Simulation summary

With r2SCAN meta-GGA, we obtain for 2H-TaLiS2 a shear modulus of 65 GPa and a Young's modulus of 158 GPa.
Calculations on SF7B (Pnma, no. 62) with r²SCAN+rVV10 yield a formation energy of -2.4 eV per atom. As measured, SF7B (phase not stated) has a formation enthalpy of -2025 kJ/mol, or -2.332 eV/atom (298 K).
With r²SCAN+rVV10, we obtain for MoV7Cu16Cs8Se32 (P1, no. 1) a density of 5.08 g/cm³, an energy above competing phases of 9 meV/atom and a cohesive energy of 3.94 eV/atom.
With r²SCAN, against HSE06's band edges, we obtain for an interstitial hydrogen atom in moganite-type AlPO4 a defect's donor level, below the conduction-band bottom of 2.91 eV, a defect's deepest level, from the nearer band edge of 2.91 eV, a defect's acceptor level, above the valence-band top of 4.80 eV and a formation energy of interstitial H⁺ at the valence-band top, from H2 gas of -2.04 eV.
With HSE06 hybrid DFT, we obtain for Zn2K4Cs2O5 (P42/mnm, no. 136) a calculated band gap of 3.1 eV.
Calculations on AgTlTe2 (P4/nmm, no. 129) with r2SCAN meta-GGA yield a bulk modulus of 30 GPa.
Calculations on Sn2InAgBa (I-4m2, no. 119) with r²SCAN+rVV10 yield a volume of 29 Å³ per atom.
Calculations on PdSbTe (P213) with r²SCAN+rVV10 yield a shear modulus of 37 GPa and a Young's modulus of 99 GPa.
With r2SCAN meta-GGA, we obtain for the EuH(311) surface (Fm-3m, no. 225) a work function of 2.7 eV.
With r2SCAN meta-GGA, we obtain for Mg32Nb15VO72 (P3) a magnetic moment of 0.0 μB per atom.
With r²SCAN+rVV10, we obtain for InLa4Te3 (I4/mmm, no. 139) a volume of 34 Å³ per atom.
With r2SCAN meta-GGA, we obtain for Cd2Ag2Mg (C2/m, no. 12) a density of 8.19 g/cm³, an energy above competing phases of 15 meV/atom, a cohesive energy of 2.03 eV/atom and a states at Fermi level of 0.23 per eV per atom.